First-principles data

the reaction Al(C2H5)(EtCp)* → Al(EtCp)* + C2H5* on Al/Ir-terminated IrAl(110) by harmonic transition-state theory on RPBE//rev-vdW-DF2 (remark: a much lower path may exist; no saddle was found on the path) -> log₁₀ of the forward rate constant k$_f$ (s⁻¹) at 200 °C 5.4, log₁₀ of the forward rate constant k$_f$ (s⁻¹) at 300 °C 7.0, log₁₀ of the forward rate constant k$_f$ (s⁻¹) at 400 °C 8.2, log10 of the backward rate constant in site⁻¹ s⁻¹ at 300 °C and unit coverages 2.8
antipolar orthorhombic (Pbca) HfO$_2$ doped with 3.12 cat.% Sr, charge-compensated by oxygen vacancies on 1.56% of the O sites, epitaxially strained to the (111) plane of the polar phase at +1% biaxial strain, in its own lowest-energy orientation, single Hf$_{31}$SrO$_{63}$ SQS by HSE06 on r²SCAN+rVV10 geometries (remark: not checked against measurements) -> calculated VBM–CBM gap (counting any defect levels) 5.9 eV
gas-phase dissociative electron attachment e⁻ + Ta(NEt)H3 → Ta(NEt)H2⁻ + H by B2GP-PLYP-D3(BJ)//ωB97X-D3(BJ) (remark: not checked against measurements; a ground state's spin is unsure) -> thermodynamic threshold energy at 0 K 2.75 eV
reaction CH$_3$C(CH)O* + O* → CH$_3$C(C)O* + OH* on the Mo(321) surface by RPBE//rev-vdW-DF2 (remark: not checked against measurements) -> reaction energy with each species adsorbed separately -0.02 eV
amorphous InZnO_x (In/Zn = 1/1), O atom (bonded to 4 In; 2.86 Å from the defect) at interstitial H (charge -1; as H on metal; nearest metals In at 1.8 Å, Zn at 2.3 Å, Zn at 2.7 Å, Zn at 2.9 Å and Zn at 3.0 Å) by r2SCAN (remark: not checked against measurements; a learned potential made the glass; usually not the lowest form at this charge; includes a lasting rearrangement of the glass; without the cell's charged background, about 0.2 eV higher per unit of positive charge; with the core hole its sign may differ) -> initial-state O 1s core-level shift (CLS) from the mean O binding energy in the defect-free film -0.21 eV, ΔE$_B$(O 1s, initial state) with respect to the same site in the defect-free cell -0.10 eV
α-quartz SiO$_2$, (C$_\text{Si}$ + Sn$_\text{Si}$) complex, charge +1, C1 symmetry, local vibrational mode: the 2nd highest of 2 by HSE06 at r²SCAN's lattice (remark: its lab check passed, but had no case like this) -> harmonic vibrational wavenumber 1529 cm^-1
interstitial H near the interface of Al2O3 on Si(001), 0.2 Å into the Si from interface 2, the lower (001) face of Si against Al2O3, bonded to 1 O at charge +1, bonded to 1 Si at charge -1 by HISS (remark: one site in one model; not converged with the cell's size; its depth differs with its charge; the same calculation in HSE06 missed its lab check) -> U_eff = E(q+1) + E(q−1) − 2E(q) at q = 0 -1.20 eV
initially bare GaAs(110), after adsorbing 3.0 Cl per nm², removal of one surface atom as GaCl(g), 1.35 nm² cell by r²SCAN+rVV10 (remark: not checked against measurements; a rebuilt layer, which a real surface needn't reach; an upper bound) -> energy required for removal at the least strongly held site found, any ligands being taken from the surface 3.11 eV
SrHfO$_3$ in the perovskite structure with 1 H_i and 1 Hf-site Y per 8 f.u., most stable configuration found, fully relaxed, P1 symmetry, pseudocubic a ≤ b ≤ c by r²SCAN+rVV10 (remark: not checked against measurements; includes local shifts around the defects) -> mean Hf polar displacement along the a axis 0.015 Å, average Hf polar off-centering along b 0.007 Å, mean Hf polar displacement along the c axis 0.004 Å, ionic dipole moment per unit volume from formal charges 1.7 μC cm⁻²
excess chlorine atom in a-WN, avg. over cells, w/o ZPE by PBEsol on rescaled r²SCAN geometries (remark: not checked against measurements; leaves out a cell with no converged saddle; for H in metallic glasses such barriers are mostly above the measured ones; a learned potential made the glass) -> E$_a$ for permeation from Cl$_2$(g) per atom 4.76 eV
NF$_3$ adsorbed on silicon (100)-(2×1) terminated with one Cl per dimer atom, molecular adsorption, coverage 0.85 nm⁻² by rev-vdW-DF2//r²SCAN+rVV10 (remark: not checked against measurements; at best metastable, as a reacted form is lower in r2SCAN+rVV10) -> energy of adsorption, negative when adsorption is favorable -0.12 eV
gas-phase silylation Rh(cod)Cp + SiH4 → Rh(SiH3)(cod) + CpH, cod: 1,5-cyclooctadiene by transition-state theory with Eckart tunneling on PBE0-D3(BJ)//ωB97X-D3(BJ) (remark: not checked against measurements; one step's saddle wasn't found in DFT) -> decadic logarithm of the reaction rate constant in cm³ per molecule per second at 100 °C in the high-pressure limit -31.1, decadic logarithm of the reaction rate constant in cm³ per molecule per second at 200 °C in the high-pressure limit -27.2, decadic logarithm of the reaction rate constant in cm³ per molecule per second at 300 °C in the high-pressure limit -24.7, decadic logarithm of the reaction rate constant in cm³ per molecule per second at 400 °C in the high-pressure limit -22.8
cubic BAs (F-43m), P on B's site, charge +2, no free-carrier scattering, 1e20 defects/cm³ by HSE06 (partly with r²SCAN force constants) + T-matrix and Boltzmann transport (remark: the same calculation in r2SCAN missed its lab check on dopants that give free carriers; from a small supercell, whose images affect the defect strongly) -> phononic thermal conductivity k$_{ph}$ at 200 K 409 W/m·K, phononic thermal conductivity k$_{ph}$ at 400 K 256 W/m·K, phononic thermal conductivity k$_{ph}$ at 600 K 191 W/m·K
layered hexagonal Al$_{0.75}$Sc$_{0.25}$N alloyed with Ga (16.7% of the cation sublattice), flat layers imposed, lattice-matched in plane to wurtzite (0001), biaxially strained by -2%, one SQS supercell (Al$_{28}$Sc$_{12}$Ga$_8$N$_{48}$) by HSE06 on r²SCAN+rVV10 geometries (remark: not checked against measurements) -> VBM relative to the wurtzite film's VBM (anion-aligned) 1.43 eV, CBM relative to the wurtzite film's CBM (anion-aligned) -0.31 eV
amorphous gallium zinc oxide (Ga:Zn = 1:2) with self-trapped holes forming a peroxide defect of charge +2, in the few-Å vicinity of a VBM O atom, initially threefold coordinated by Zn (1.81, 1.89, 1.89 Å) by HSE06 (remark: a learned potential made the glass; not checked against measurements, and a related check on crystals missed; one site in one model) -> (2+/0) thermodynamic transition level below the conduction band edge 2.02 eV, (2+/0) thermodynamic transition level above the valence band edge 0.78 eV
CH$_2$C(C)OH_ads on rhodium (211) by RPBE//rev-vdW-DF2 (remark: the same calculation in rev-vdW-DF2 missed its lab check) -> formation energy taking CH$_4$(g), H$_2$O(g) and H$_2$(g) as reference states 4.06 eV